Computed values

Sn₂SbSe₄ (Fdd2, #43)
functional: HSE06
density of states within about 0.4 eV of the Fermi level: 0.274 states/eV per atom

Pt₅NiAl₉ (P3m1, #156)
functional: optB86b-vdW
density of states within about 0.4 eV of the Fermi level: 0.207 states/eV per atom

CrNi₃ (P6₃/mmc, #194), neutral V_Ni, cell size N_atoms = 24
functional: r2SCAN
density of states within about 0.4 eV of the Fermi level: 1.328 states/eV per atom
spin polarisation near the Fermi level: -1.20 %
net spin moment of the cell: 0.239 μB
largest spin moment on one atom: 2.757 μB

TaZnAl2 (P4/mmm), Sn substituting for Ta, 1 in 8
functional: OFR2
density of states within about 0.4 eV of the Fermi level: 0.398 states/eV per atom

Nb₁₄MoIn (P4/mmm, #123), neutral V_Nb (site 1 of 5), cell size N_atoms = 32
functional: r2SCAN
density of states within about 0.4 eV of the Fermi level: 1.067 states/eV per atom

MgAu₁₄Cu (P4/mmm, #123), Ag_Au (site 4 of 5), 1 out of 28
functional: r2SCAN+SOC
density of states within about 0.4 eV of the Fermi level: 0.292 states/eV per atom

Ti₂CoCu₃Al₂ (Pm, #6), neutral V_Ti (next to 4 Al, 6 Cu and 4 Ti), cell size N_atoms = 32
functional: r2SCAN
density of states within about 0.4 eV of the Fermi level: 0.595 states/eV per atom

RhPt₂Cu₈ (C2/m, #12), neutral Cᵢ, cell size N_atoms = 33
functional: r2SCAN+SOC
density of states within about 0.4 eV of the Fermi level: 0.452 states/eV per atom

WMoSiGe3 (Cm), neutral W vacancy, 36-atom cell
functional: PBEsol
density of states within about 0.4 eV of the Fermi level: 0.202 states/eV per atom

ZrZnGa₂ (P4/mmm, #123)
functional: LDA (VWN)
density of states within about 0.4 eV of the Fermi level: 0.287 states/eV per atom

phi-AgIn2 (I4/mcm)
functional: r2SCAN
density of states within about 0.4 eV of the Fermi level: 0.364 states/eV per atom

CrB-type MnB, Co_Mn, 1 out of 12
functional: r2SCAN+rVV10
density of states within about 0.4 eV of the Fermi level: 0.371 states/eV per atom
spin polarisation near the Fermi level: -0.53 %
net spin moment of the cell: 24.83 μB
largest spin moment on one atom: 2.401 μB

VFe₁₄Ir (Cmmm, #65), neutral vanadium-on-Fe antisite defect (site 2 of 6), cell size N_atoms = 32
functional: r2SCAN
remark: doubtful
density of states within about 0.4 eV of the Fermi level: 0.542 states/eV per atom
spin polarisation near the Fermi level: -30.22 %
net spin moment of the cell: 64.66 μB
largest spin moment on one atom: 2.801 μB

TaSi₂ (P3₁12, #151), Ru_Ta, 1 out of 9
functional: r2SCAN
density of states within about 0.4 eV of the Fermi level: 0.258 states/eV per atom

La₂Zn₄Al₃Si (P4̄m2, #115), neutral V_Al (5-fold site), cell size N_atoms = 40
functional: HSE06
density of states within about 0.4 eV of the Fermi level: 0.254 states/eV per atom

YAu₂Si₂ (I4/mmm, #139), In_Si, 1 out of 10
functional: r2SCAN+SOC
density of states within about 0.4 eV of the Fermi level: 0.254 states/eV per atom